DFT results

According to RPBE, a periodically ordered alloy containing 1 In_Ru per 16 Ru lattice sites in Ru (P6₃/mmc, #194) (neutral Ru₁₅In supercell, space group P6̄m2, uniaxial tension along [0001], all other stress components relaxed) has a true stress at 15% elongation of 26.7 GPa and a true stress at 17.5% elongation of 25.6 GPa.
According to r2SCAN meta-GGA, interstitial H near the interface of SiO2 on 4H-SiC(1-100) (1.8 Å into the 4H-SiC from interface 2, bonded to 1 Si at charge +1, bonded to 1 Si at charge -1) (remark: one site in one model; shallow levels aren't counted; includes a wider rearrangement of the stack; involves a charge that breaks a bond of the interface's own; the defect moves or rebonds away from this site) has an equilibrium charge state for EF = E_VBM of 4H-SiC of 1 e and a lowest-formation-energy charge state at the 4H-SiC conduction band minimum of -1 e.
At the DFT-LDA level, wurtzite GaN with 12.5% Be and 12.5% Ge on the cation sublattice (unstressed single-domain crystal, disorder represented by a single Ga₃₆Be₆Ge₆N₄₈ quasirandom cell) (remark: not checked against measurements) shows a piezoelectric tensor element e33 of 0.70 C m⁻², a piezoelectric tensor element e31 of -0.41 C m⁻², a piezoelectric tensor element e15 of -0.28 C m⁻² and an effective thin-film piezoelectric coefficient e31,f of -0.58 C m⁻².
At the r2SCAN+rVV10 level, Ni in place of Ti at the coincidence-lattice heterointerface of C54 TiSi₂(001) and a graphene bilayer (0.59 nm² per solute atom, 1:4 surface-cell supercell match, 0.1° in-plane twist, strain of -2.8% and -3.4% applied to graphene, a < b < c) (remark: the same calculation in r2SCAN missed its lab check; an idealized interface, with no sites tried inside the graphene; the fracture surfaces are metastable) shows a solute-induced change in the work of separation per solute atom in the Rice-Wang model, solute on the TiSi₂ side after fracture (negative = embrittling) of -0.69 eV and a ΔW_sep (solute on the TiSi₂ fracture surface) of -0.19 J/m2.
According to optB88-vdW//rev-vdW-DF2, the loss of one Cl atom from adsorbed MoCl₅ to the Mo(321) surface, leaving MoCl₄* and Cl*, at a hydrogen precoverage of 10.8 atoms per nm² (A = 1.11 nm²) (remark: the same calculation in rev-vdW-DF2 missed its lab check on clean surfaces' barriers; the saddle has no imaginary mode on a rigid slab; the layer rearranges into a higher form than its reference, and a lower one may exist; any barrier to entering the layer is left out; further bonds break past the saddle) has a TS energy vs. gas-phase reactant of -4.86 eV.
According to HISS + one-dimensional multiphonon theory with HSE06 coupling, substitutional Hf on the Si site next to O at an interstitial site in beta-Si₃N₄ (total magnetic moment 1 μB for q = -1 and 0 μB for q = -2, metastable configuration at q = -2) (remark: one charge is never the lowest (negative U); such values missed their lab check badly, and real capture can be far faster) has a direct non-radiative multiphonon capture cross-section for electrons at 300 K, defect initially in charge state -1 of 1.8e-24 cm².
According to r2SCAN meta-GGA, a single Ge impurity in hydrogenated a-SiC with 42% H (total cell charge 0, mean over cells of the lowest-energy site) (remark: the glass is a bond-switching model) has a total magnetic moment of 0.0 μB.
According to ωB97M-V//ωB97X-D3(BJ), an intermediate of the gas-phase ligand exchange Al(CH3)2Cl + Al(N(CH3)2)3 → Al(N(CH3)2)(CH3)2 + Al(N(CH3)2)2Cl (spin singlet, original and newly formed bonds coexisting) (remark: not checked against measurements) has an enthalpy minus the summed enthalpies of the isolated reactants, all at 298 K of -179.6 kJ/mol.
At the optB86b-vdW on r2SCAN geometries level, Rh impurity in HfC (Fm3̄m, #225) (chemical-potential range limited by precipitation of the pure elements or by vacancies forming spontaneously, without other compounds as competing phases) (remark: the same calculation in r2SCAN missed its lab check; this route is in doubt) shows an equilibrium activation energy for diffusion by the Hf vacancy mechanism, relative to its most stable site (Hf-rich limit) of 11.77 eV and a Q (V_Hf mechanism, equilibrium, C-rich, from the most stable site) of 10.04 eV.
At the LAK on r2SCAN geometries level, a Ga atom (bonded to 4 O; 3.91 Å from the defect) at an O vacancy (charge +2; the missing O was bonded to 1 In and 2 Ga; nearest metals Ga at 2.5 Å, In at 2.7 Å, In at 3.4 Å, Ga at 3.6 Å and Ga at 3.7 Å) in amorphous In-Ga oxide (In:Ga = 1:5) (remark: such values missed their lab check; a learned potential made the glass; includes a lasting rearrangement of the glass) shows a C_Q(⁷¹Ga) of 22.4 MHz.
According to r2SCAN meta-GGA, a Bi-vacancy complex in Ge (most stable geometry for each charge state) (remark: the spin is unsure) has a lowest eigenvalue of the elastic dipole tensor in charge state -1, with the Fermi level at the VBM (positive for lattice expansion) of -2.4 eV, a second-largest principal value of the elastic dipole tensor Pij at q = -1 with the Fermi level at the valence band edge (positive sign for expansion) of -2.4 eV and a highest elastic dipole principal value for the defect with charge -1, Fermi level at the top of the valence band (expansion positive) of -1.2 eV.
According to PBEsol ΔSCF on r2SCAN+rVV10 geometries, an O atom (in C5H7CuO2; bonded to C, and to Al of the surface) of the adsorbed product of the step Cu(acac)2 → Cu(acac)* + acac* on clean Al(111) (adsorbed at a surface density of 0.91 × 10¹⁴ per cm²) (remark: not checked against measurements; the product may have lower forms) has a XPS chemical shift of O 1s vs. O bonded to 2 H in H₂O(g) (adsorbate-free surface work function added) of -3.74 eV.